* H-terminated Si(001)-(2×1) except at the reaction site, reaction Cl* + H* → HCl(g) (recombinative desorption) at the two atoms of one dimer (Si-Cl and Si-H), A = 2.36 nm² per surface cell: RPBE//r2SCAN+rVV10 (remark: r2SCAN+rVV10 missed its lab check on barriers; no saddle was found) ΔE‡ 2.50 eV
* the reaction CHCHC* → CCHC* + H* on Si/Ti-terminated C54-TiSi2(131) (axes a < b < c): RPBE//rev-vdW-DF2 transition-state energy relative to the adsorbed reactant 1.03 eV
* AlH3* on Al-terminated θ-CuAl2(001): rev-vdW-DF2 (remark: this method missed its lab check) energy of adsorption (negative = exothermic) -1.97 eV, ΔE_form with Al(s) and H2(g) as reference states -0.59 eV
* free-standing (001) slab of tetragonal (P42/nmc) Hf0.5Zr0.5O2 with 4 cation layers, hkl relative to a 3.6 Å × 3.6 Å × 5.2 Å cell, alternating Hf and Zr cation planes, each surface covered with 2 H2O per 26 Å² cell: HSE06 on r2SCAN+rVV10 geometries (remark: this method missed its lab check; it may have no barrier to the lower form; sensitive to the arrangement of H; only metastable; the k-mesh can miss a band edge) ionization energy from the bulk VBM at the surface with the higher vacuum level 6.72 eV, bulk-referenced ionization potential on the side with the lower vacuum level 6.13 eV
* AlN in the flat-layer P6_3/mmc-type hexagonal structure (planarity imposed), 4.17% of cation sites occupied by B, ε_xx = ε_yy = -3% referred to the wurtzite phase's (0001) plane, one SQS realization, Al46B2N48: PBEsol (remark: not checked against measurements) total energy relative to the wurtzite-structure film 624.4 meV per formula unit
* amorphous In-Ga-Zn oxide (In:Ga:Zn = 2:1:3), Ga atom (bonded to 4 O; 3.64 Å from the defect) at an O vacancy (charge 0; the missing O was bonded to 2 In, 1 Ga and 1 Zn; nearest metals In at 1.9 Å, In at 2.2 Å, Ga at 2.4 Å, Zn at 3.0 Å and Zn at 3.4 Å): HSE06 on r2SCAN geometries (remark: such values missed their lab check; a learned potential made the glass; includes a lasting rearrangement of the glass) NQCC C_Q for Ga-71 16.6 MHz
* interstitial S impurity at the asymmetric Σ75 grain boundary (3 -4 0)/(2 -11 10) of bcc Mo, misorientation angle 52.2°, MLFF-screened site, rank 13 out of 93 counting from the most stable, areal solute concentration 0.67 atoms/nm²: LAK + Landauer transport (remark: the same calculation in r2SCAN missed its lab check on pure metals' clean boundaries) additional specific resistance due to the solute 0.028 fΩ m², RA 1.03 fΩ m², R̄ (incident from (3 -4 0) grain) 54.2 %, R̄ (incident from (2 -11 10) grain) 53.5 %, Landauer conductance per unit area 0.5245 ×10¹⁵ S/m²
* interstitial O in a non-crystalline In-Ga-Zn mixed oxide (In:Ga:Zn = 3:2:1 by moles of metal), at a site where it rests at charge 0 as a peroxide ion, with O bonded to Ga at 1.89 Å, Ga at 2.06 Å, and O bonded to Ga at 2.08 Å, In at 2.15 Å, In at 2.34 Å: HISS (remark: a learned potential made the glass; not checked against measurements, and a related check on crystals missed; a single hole may be bound too weakly; one site in one model) correlation energy U -0.62 eV
* 3C-SiC in F-43m, interstitial H, 3C polytype, charge 0, spin 1/2, about Cs symmetry, nucleus: C with 4 Si at 1.89 Å, 6.11 Å from the atom with the most spin, mean of 3 alike: r2SCAN on HSE06 geometries (remark: this charge is never the stable one; the cell is far too small for this state; in a test radical the isotropic part was over 25% off the all-electron value) carbon-13 contact hyperfine coupling 11.5 MHz, b(¹³C) (where A∥ = a + 2b) 0.02 MHz
* O interstitial defect in amorphous Ga2O3, site whose q = 0 relaxed structure is a peroxide, Ga–O distances 2.07 and 2.08 Å to one O and 1.92 and 1.96 Å to its partner, n-type limit with E_F at the CBM, ½O2 reservoir: HSE06 (remark: a learned potential made the glass; not checked against measurements, and a related check on crystals missed; one site in one model) formation energy in charge state 0 0.76 eV, formation energy in charge state -2 -2.20 eV
* breaking of the Si–N bond by two molecules of aqueous HF in a Si(NH2)3-NH2 cluster representing silicon nitride, 3 more waters included explicitly, 1 mol dm⁻³ etchant with its components already associated, proceeds associatively: DLPNO-CCSD(T)/CBS//B3LYP-D4 plus ωB97M-V/SMD solvation (remark: this method missed its lab check; ωB97M-V's Si-N barriers are far below those from measured etch rates) Δ‡G at 25 °C (greatest increase from the reactants or any preceding local minimum) 44.1 kJ mol⁻¹, log10(k_Eyring/s⁻¹) per bond at 25 °C with 1 mol/L pre-associated etchant 5.1
* amorphous SiO2 with 4.1 OH per nm², band of the Si-O stretch of O bonded to Hf and Si (mixed with the Si-O stretch of OH bonded to Si; motion of the slab's own bonds; the higher in wavenumber of 2 such; one mode per cell) at the reacting site after the step O-H* + O-Hf(C5H5)(NMe2)2* → (O)2Hf(C5H5)(NMe2)* + HNMe2 (earlier: HfCp(NMe2)3 binds at O-H and loses NMe2 as HNMe2), 1.5 nm² cell: PBEsol (remark: not checked against measurements; one small patch, and a learned potential made the glass; the product may have lower forms; rough, from few k-points) infrared intensity per cell, sum of the two in-plane polarizations 50 km/mol
* isolated neutral Ca–In diatomic system, lowest state identified, spin-unrestricted SCF: scalar-relativistic ωB97M-V (remark: unlike r2SCAN's) N_α − N_β at R = 1.2 Å 1, N_α − N_β at R = 1.5 Å 1, N_α − N_β at R = 2.6 Å 1
* SiO2 on Si(110), Si dangling bond (backed by three Si, a centre of the Pb family) near the interface, 0.9 Å into the Si from interface 1, total charge 0, reaction: Si• + NH3 → Si-NH2 + H: HSE06 (remark: one path at one site in one model; the released atom ends up bonded, not free; an end point may not be fully relaxed; not checked against measurements) final-state energy relative to the isolated neutral dangling bond and gas-phase NH3 0.63 eV
* molecular O2 trapped interstitially in an amorphous In/Ga/Zn oxide, In:Ga:Zn = 2:1:1, site next to a void, relaxing at q = 0 to triplet O2 with one O–Zn bond of 2.49 Å and no metal bond on the other O: r²SCAN (remark: a learned potential made the glass; not checked against measurements, and a related check on crystals missed; one site in one model) (−2/0) transition level below the conduction band 0.20 eV, (−1/0) acceptor level below the conduction band 0.36 eV, (−2/−1) double acceptor level below the conduction band 0.03 eV
* the gas-phase dissociation ZnEt(OtBu)⁻ → ZnEt + OtBu⁻: ωB97M-V//ωB97X-D3(BJ) (remark: not checked against measurements; the ion is at best metastable) dissociation energy D_0 1.87 eV